DFT results

delta′-Ti2N, biaxial ε_∥ = -1%, (100) plane / PET-OMAD-S (machine-learned potential) (remark: without LO-TO splitting) / highest Γ-point phonon frequency 680 1/cm
LiCaScF6 (P-6, No. 174) / r2SCAN (remark: without LO-TO splitting) / highest Γ-point phonon frequency 466 1/cm
Mg2YPd3 (P4/mmm, No. 123) / HSE06 (remark: without LO-TO splitting) / highest Γ-point phonon frequency 273 1/cm
Mg2Pd2Ga (Immm, No. 71) / r2SCAN (remark: without LO-TO splitting) / highest Γ-point phonon frequency 290 1/cm
Ti2Cd (I4/mmm), on the lattice of Ti2Ir / r2SCAN (remark: without LO-TO splitting) / highest Γ-point phonon frequency 354 1/cm
Zr6Ga2FeN3 (C2/m, No. 12) / MACE-MPA-0 (machine-learned potential) (remark: without LO-TO splitting) / highest Γ-point phonon frequency 379 1/cm
Sn2PtS4Se2 (C2/m), +1% biaxial strain in the (100) plane / PET-OMat-S+D3(BJ) (machine-learned potential) (remark: without LO-TO splitting) / highest Γ-point phonon frequency 324 1/cm
PdGa2S4 (C2/m, No. 12), fixed FeGa2S4 cell / rVV10 (remark: without LO-TO splitting) / highest Γ-point phonon frequency 404 1/cm
NaGeCl3 (R3c, No. 161), biaxial ε_∥ = +0.75%, (0001) plane / GAM (remark: without LO-TO splitting) / highest Γ-point phonon frequency 280 1/cm
La2Pt4ZnAg3 (C222, No. 21), biaxial ε_∥ = -1%, (100) plane / PBEsol (remark: without LO-TO splitting) / highest Γ-point phonon frequency 200 1/cm
CaLaAgSe3 (P21/m, No. 11) / PET-OMat-S (machine-learned potential) (remark: without LO-TO splitting) / highest Γ-point phonon frequency 203 1/cm
BaPt3Cu2 (P6/mmm) / HSE06 (remark: without LO-TO splitting) / highest Γ-point phonon frequency 238 1/cm